| formula | symmetry | case | functional | remark | change in the relaxed work of separation per Ge atom (its segregation energy from the crystal to the new surface, negative if it embrittles) [eV] | relative change in the relaxed work of separation (from the pure crystal's) [%] |
|---|---|---|---|---|---|---|
| cobalt | P6_3/mmc, No. 194 | cleavage fracture on a (0001) plane decorated with Ge_Co substitutional defects, 4.78 Ge per nm² or 1 per 4 primitive cells of the plane, neutral cell, cut between atomic planes 1.98 Å apart | DFT (PBEsol) | this method missed its lab check | -1.08 | -16.3 |